DFT results

formula & space group & system & theory & remark & result \\
\hline
gas-phase reaction Ta(NEt2)5 → TaH(NEt2)4 + EtN=CHMe & - & - & transition-state theory on r2SCAN-D4//PBE0-D3(BJ) & not checked against measurements & log10 of the high-pressure-limit unimolecular rate constant k∞ in s⁻¹ at 200 °C -3.9; log10 of the high-pressure-limit unimolecular rate constant k∞ in s⁻¹ at 300 °C -0.9; log10 of the high-pressure-limit unimolecular rate constant k∞ in s⁻¹ at 400 °C 1.3 \\
third transition state in the aqueous cleavage of the Si-N bond of Si(NH2)3-NHCH3 (a cluster model of SiCN) by HF with H3O⁺ & - & 3 further explicit waters, etchant at 1 mol/L, its parts already together, associative path; at this point: 2 H transfers & B3LYP-D4/C-PCM & - & internuclear distance of the scissile Si–N bond to the leaving group 1.949 Å; absolute value of the imaginary frequency 953 cm-1 \\
bare Co(0001) & - & reaction MoO2Cl2 → MoOCl2* + O* at a full inhibitor layer of (dimethylamino)trimethylsilane (bound by SiMe3(NMe2) → SiC5H14N* + ½ H2; 2.0 per nm²), less one molecule per cell,, 1.47 nm² cell, gas at 10 Pa & transition-state theory on rev-vdW-DF2//r2SCAN+rVV10 & not checked against measurements; with estimated vibrations & log10(k/s⁻¹) from the adsorbed state at 400 °C 8.8 \\
zinc-blende InP & F-43m & interstitial Co & r2SCAN+rVV10 & - & Co–P nearest-neighbour bond length for charge +2 2.43 Å; Co–P nearest-neighbour bond length for charge +1 2.30 Å \\
W (110), bare & - & HfCl4 adsorbed on a full inhibitor layer of trichloro(propyl)silane (bound by Si(nPr)Cl3 → SiC3H7* + 3 Cl*; 1.3 per nm²), A = 1.48 nm² per cell & r2SCAN+rVV10 & - & minimum Hf(molecule)–W(surface) distance 3.39 Å; nearest-neighbour distance from the molecule's Hf to inhibitor Cl 2.81 Å; minimum Cl(molecule)–W(surface) distance 2.51 Å; vertical position of the precursor's Hf atom relative to the topmost non-hydrogen atom of the unperturbed layer, positive above -1.1 Å; adsorbate net charge from Bader analysis -0.23 e \\
Cu2Al3 & P-3m1 & Cu(i), lowest-energy non-dumbbell interstitial found, in an open site & PBEsol + dilute-defect thermodynamics with r2SCAN vibrations & not checked against measurements & base-10 logarithm of the equilibrium number of defects per lattice site at 400 °C in the stoichiometric compound -2.4; base-10 logarithm of the equilibrium number of defects per lattice site at 400 °C in off-stoichiometric material with 0.2 at.% excess aluminum -2.5; base-10 logarithm of the equilibrium number of defects per lattice site at 400 °C in off-stoichiometric material with 0.2 at.% excess copper -2.4 \\
gas-phase reaction SiCl3OCH(CH3)2 → SiCl3OCHCH3 + CH3 & - & - & a collision-limit estimate on ωB97M(2)//PBE0-D3(BJ) with Lindemann falloff & not checked against measurements & log10(k_max / s⁻¹) at 300 °C in 100 Pa N2, with k_max an upper bound on the rate constant -14.8 \\
Ta3N5 & Cmcm & O(i) & HSE & a lower state may be missing; this method missed its lab check & E(2-/0) - E_VBM 1.76 eV; E_CBM - E(2-/0) 0.51 eV \\
hydroxylated (001) face of anatase-phase TiO2 bearing 4.7 terminal OH groups per square nanometer & - & Si atom (in C3H9Si; bonded to 3 C, and to O of the surface) of the adsorbed product of the step O-H* + SiMe3(NMe2) → O-SiMe3* + HNMe2, coverage 0.78 × 10¹⁴ cm⁻² & PBEsol ΔSCF on r2SCAN+rVV10 geometries & its lab check passed, but had no case like this; the real surface's full reconstruction is left out; the product may have lower forms & Si 2p3/2 core ionization energy (relative to the vacuum level of the surface with no adsorbate, calibrated using one experimental peak) 105.91 eV \\
hydroxyl-terminated monoclinic HfO2(-111) with 2.3 terminal and 2.3 bridged OH per nm² & - & band of the bend of OH bonded to Hf (one mode per cell) at the reacting site before the step O-H* + MoO2Cl2 → O-MoO2Cl* + HCl, in-plane cell area of 1.3 nm² & rev-vdW-DF2 & not checked against measurements & per-cell infrared absorption intensity for light polarized normal to the surface 21 km/mol \\
InMe3 adsorbed on bare monoclinic ZrO2(-111) & - & associative (non-dissociative) adsorption at 0.75 nm⁻² & r2SCAN+rVV10 & - & total Bader charge summed over the adsorbate atoms, net of nuclear charge -0.01 e; vacuum-level change caused by the adsorbate 0.02 eV \\
tetragonal (P42/nmc) Hf0.5Zr0.5O2 doped with 3.12 at.% Te (cation basis) & - & fully relaxed, single Zr16Hf15TeO64 SQS & GGA-PBEsol & not checked against measurements & mean electronic dielectric constant 5.49 \\
amorphous In-Ga-Zn oxide (In:Ga:Zn = 1:3:6) & - & O atom (neighbours Ga at 1.83 Å (which has 3 O), Ga at 2.04 Å (5 O), In at 2.17 Å (5 O), Zn at 2.39 Å (5 O); 3.08 Å from the defect) at an O vacancy (charge +1; the missing O was bonded to 2 Ga and 1 Zn; nearest metals Ga at 1.7 Å, Ga at 1.8 Å, Zn at 2.6 Å, Zn at 3.2 Å and Ga at 3.3 Å) & HSE06 on r2SCAN geometries & not checked against measurements; a learned potential made the glass; this form is never the stable one in HSE06 & ¹⁷O isotropic hyperfine coupling constant -19.2 MHz; oxygen-17 principal hyperfine parameter A of smallest magnitude -5.7 MHz; principal ¹⁷O hyperfine coupling constant of intermediate magnitude -6.1 MHz; largest-magnitude ¹⁷O A-tensor principal component -45.8 MHz \\
interstitial H near the interface of Al2O3 on 4H-SiC(0001) & - & 2.5 Å into the 4H-SiC from interface 1, the Si face, (0001), of 4H-SiC against Al2O3, bonded to 1 C + 1 Si at charge +1, bonded to 3 Si at charge -1 & HSE & one site in one model; this method missed its lab check & isotropic hyperfine coupling constant A_iso of the 1H nucleus with the most spin density, charge state 0 1048.2 MHz \\
1H-MoS2 monolayer, free-standing, with two side-by-side S vacancies in the upper S plane and one Hf atom & - & - & HSE06+rVV10 on r2SCAN+rVV10 geometries & not checked against measurements; from below, a trap on the path costs more to leave; leaving the opening costs more & through-sheet diffusion barrier from above, starting at the landing site 3.90 eV; activation energy for passing through the sheet from below, starting from the landing site 0.97 eV \\
ZrCl4 on the fluorinated (111) surface of bixbyite In2O3 carrying 3.4 bridging F atoms per nm² & - & associative (non-dissociative) adsorption at 0.56 nm⁻² & r2SCAN+rVV10 & a bond of the surface opens & total Bader charge summed over the adsorbate atoms, net of nuclear charge 0.03 e; vacuum-level change caused by the adsorbate 0.60 eV \\
gas-phase electron-impact dissociative ionization e + TaCl3Br2 → TaCl2Br2⁺ + Cl + 2e & - & - & ωB97M-V//ωB97X-D3(BJ) & not checked against measurements & 0 K thermochemical limit for the reaction 10.62 eV \\
α-Al2O3 & - & Pd(Al), lowest-energy configuration for each charge state & HSE & not checked against measurements & E(-/0) - E_VBM 3.63 eV; shift per unit pressure of the (0/-1) defect level measured from the valence band edge, ET − EV 21 meV/GPa; pressure dependence of the (0/-1) level depth below EC, d(EC − ET)/dP 30 meV/GPa \\
amorphous InGaZnO4 with 6.9 OH per nm² & - & Si atom (bonded to 3 C, and to O of the surface) of intact adsorbed SiMe3Cl, coverage 0.86 per nm² & r2SCAN ΔSCF on r2SCAN+rVV10 geometries & not checked against measurements; one small patch, and a learned potential made the glass; the surface is metastable, as it has a lower form; partly dissociated, with a bond stretched by over 18%; at best metastable, as a reacted form is lower & Si 2p3/2 XPS chemical shift vs. Si bonded to 3 C and one Cl in gas-phase TMCS -1.13 eV; initial-state part of the Si 2p3/2 shift (relative to Si bonded to 3 C and Cl in gaseous SiMe3Cl) -0.05 eV; final-state (screening) part of the Si 2p3/2 shift (relative to Si bonded to 3 C and Cl in gaseous SiMe3Cl) -1.08 eV \\
wurtzite AlN with Gd on 8.33% of the cation sites & - & (0001) film at 0% biaxial strain, one quasi-random Al44Gd4N48 cell & r2SCAN+rVV10 & - & mean Bader charge on Al atoms 2.49 e; mean Bader charge on Gd atoms 1.87 e; mean Bader charge on N atoms -2.44 e \\
the gas-phase reaction TaEtF4 → TaF4 + Et & - & - & CCSD(T)//PBE0-D3(BJ) & - & bond dissociation enthalpy at 298 K 277.2 kJ/mol \\
Cu–Ta pair (neutral atoms, isolated) & - & lowest potential curve found, separated-atom asymptote set to zero & scalar-relativistic r2SCAN & not checked against measurements & pair potential V(r) at r = 0.35 Å 7516.6 eV; pair potential V(r) at r = 0.4 Å 5054.1 eV; pair potential V(r) at r = 0.45 Å 3520.8 eV; pair potential V(r) at r = 0.5 Å 2520.9 eV; pair potential V(r) at r = 0.6 Å 1346.3 eV; pair potential V(r) at r = 0.7 Å 727.5 eV \\
bare W(110) vs. amorphous Si3N4 (4.3 nm⁻² NH2, 4.3 nm⁻² NH) & - & initial uptake of methoxo(methyl)bis(methylcyclopentadienyl)hafnium after the inhibitor aniline (100 Pa; a layer with a one-molecule gap in each cell wherever it stays), p_precursor = 10 Pa & transition-state theory on r2SCAN+rVV10 (no better than guessing on published processes) & this method missed its lab check on sticking probabilities; first steps on ideal surfaces, not a film's selectivity; one patch of a glass that a learned potential made; the slab has a lower form; this approach missed its lab check on selectivity; uptake on W(110) is rough & log10 of the ratio of the uptake rate on W(110) to that on Si3N4 at 150 °C 8.5 \\
bare (110)-oriented molybdenum surface & - & Si atom (bonded to H and 3 Cl) of intact adsorbed SiHCl3, coverage 0.89 × 10¹⁴ cm⁻² & RPBE ΔSCF on r2SCAN+rVV10 geometries & its lab check passed, but had no case like this; at best metastable, as a reacted form is lower & Si 2p3/2 binding energy (referenced to the Fermi level, calibrated to one measured line) 102.81 eV \\